Calculated properties

| Formula | Space group | System | Theory | Remark | Result |
|---|---|---|---|---|---|
| hexagonal chromium disilicide (CrSi₂) | P6₂22, #180 | C40-type structure, tensile axis [21̄1̄0], uniaxial stress state | HSE06 on r²SCAN geometries | the same calculation in r2SCAN missed its lab check | estimated ideal tensile strength σ_ideal at the r2SCAN peak-stress strain 37.7 GPa |
| a-GaZnO (Ga:Zn = 5:1) | - | O atom (neighbours Ga at 1.84 Å (which has 4 O), Ga at 1.93 Å (5 O), Zn at 1.97 Å (4 O)), undefected host, quenched structure no. 4, broadening width 1 eV, energies corrected to reproduce the experimental peak in ZnO | LAK with a full core hole on r²SCAN geometries | such values missed their lab check; a learned potential made the glass | energy of the 5th of 5 peaks in the oxygen K-edge X-ray absorption spectrum 545.3 eV |
| palladium in place of an tantalum atom in amorphous Ta₄₀W₃₅Si₂₅ | - | averaged over sites | DFT-r2SCAN | not checked against measurements; a learned potential made the glass; only 2 sites gave a value; sites were chosen for an easy hop of the host's atom | solute–vacancy binding energy for an adjacent Ta vacancy (positive = attraction) 0.13 eV; hopping barrier to a neighbouring vacant Ta site 0.46 eV; vacancy-hop activation energy relative to Ta self-diffusion (migration barrier difference minus binding energy) -0.61 eV |
| MgO | Fm-3m | N on O's site next to Ti on Mg's site, charge 0, spin 1/2, about C4v symmetry, nucleus: Mg with 5 O at 2.09 to 2.14 Å and 1 N at 2.12 Å, 2.91 Å from the atom with the most spin, mean of 4 alike | DD-PBE0 on HSE06 geometries | - | e²qQ/h for ²⁵Mg -5.75 MHz; Voronoi spin population of the atom 0.000 electrons |
| bare TiN(100) | - | one impact of a neutral 25 eV Kr atom, incident along the normal, aimed at a point 0.1 Å from the highest Ti atom, on a line that passes 0.10 Å from Ti 0.2 Å below the top and 0.10 Å from N 2.2 Å below the top, slab at 0 K, depths below the host's highest atom, negative above it | r²SCAN molecular dynamics | one trajectory, not a mean | instantaneous depth of the bombarding particle 77.2 fs into the trajectory -1.14 angstrom; instantaneous depth of the bombarding particle 110.7 fs into the trajectory -1.73 angstrom; instantaneous depth of the bombarding particle 131.1 fs into the trajectory -2.39 angstrom; instantaneous depth of the bombarding particle 148 fs into the trajectory -3.00 angstrom; instantaneous depth of the bombarding particle 185.3 fs into the trajectory -4.38 angstrom; instantaneous depth of the bombarding particle 202.2 fs into the trajectory -5.00 angstrom |
| monoclinic IGZO (InGaZnO₄) | P2/m, #10 | Mn substituting for Ga, Ga and Zn ordered in rows, charge -1, spin 5/2, about Cs symmetry, nucleus: O with 2 Zn at 1.93 Å, 1 Ga at 2.01 Å and 1 Mn at 2.06 Å, 2.06 Å from the atom with the most spin | DFT-HSE06 | - | ¹⁷O A-tensor eigenvalue of smallest magnitude -6.09 MHz; ¹⁷O A-tensor eigenvalue of intermediate magnitude -7.14 MHz; oxygen-17 hyperfine interaction tensor eigenvalue farthest from zero -9.42 MHz; A_iso^core(¹⁷O) 1.06 MHz |
| α-cristobalite SiO2(101) with 4.9 single silanols per nm² | - | band of the C-H stretch of CH bonded to two C and Ru (mixed with the antisymmetric C-H stretch of CH3 bonded to C; one mode per cell) at the reacting site after the step O-H* + Ru(EtCp)(dmpd) → O-Ru(dmpd)* + EtCpH (dmpd = 2,4-dimethylpentadienyl), 1.6 nm² cell | rev-vdW-DF2 | not checked against measurements; the product may have lower forms | surface-normal component of the infrared intensity per cell 7.2 km/mol |
| A-type lanthanum oxide | - | N substituting for O adjacent to Si substituting for La, charge +3, at a 4-fold site of O, C1 symmetry, local vibrational mode: the highest of 5, mainly a stretch of O-N | RPBE at r²SCAN's lattice | its lab check passed, but had no case like this | harmonic vibrational frequency 1042 1/cm |
| HZO (HfZrO₄) | Pc, #7 | Sr substituting for Hf, polar orthorhombic phase, Hf and Zr in alternate (001) planes, charge -1, spin 1/2, about C1 symmetry, nucleus: O with 1 O at 2.08 Å, 2 Zr at 2.19 to 2.35 Å and 2 Hf at 2.20 to 2.25 Å, 2.08 Å from the atom with the most spin | r²SCAN on HSE06 geometries | this charge is never the stable one | oxygen-17 quadrupole coupling constant (QCC) -5.32 MHz; Voronoi spin population of the atom 0.353 electrons |
| a-GaZnO (Ga:Zn = 1:1) | - | O atom (neighbours Ga at 1.85 Å (which has 4 O), Ga at 1.85 Å (4 O), Zn at 2.21 Å (4 O), Zn at 2.36 Å (5 O)), no defects, quench #4 | DFT-r2SCAN | not checked against measurements; a learned potential made the glass | initial-state oxygen 1s core-electron binding energy minus its mean value in the film without defects 0.10 eV |
| near-interfacial O_i defect in an a-HfO₂/a-SiO₂ stack | - | 1.3 Å deep in a-HfO₂ from interface 1, 3 Hf bonded in charge state +1, 1 Hf + 1 Si bonded in charge state -2 | HISS | one site in one model; the glass itself may hold the carrier; the defect moves or rebonds away from this site; the same calculation in HSE06 missed its lab check | (+1/0) charge transition level above the VBM of amorphous HfO₂ 0.72 eV |
| gas-phase dissociation CuCp(OH) → CuCp + OH | - | - | CCSD(T)//ωB97X-D3(BJ) | not checked against measurements | D_0 2.87 eV |